Calculated properties

- clean rutile TiO2(110) surface, surface Ti atom (bonded to 5 O, and to O of the adsorbate; 1.0 Å below the adsorbate-free surface's top heavy atom) beside the adsorbed product of the step H2O → OH* + H* (H2O dissociates at a bond to H), θ = 0.87 nm⁻²: r2SCAN on r2SCAN+rVV10 geometries (remark: the product may have lower forms) ground-state q_Bader(Ti) 2.33 e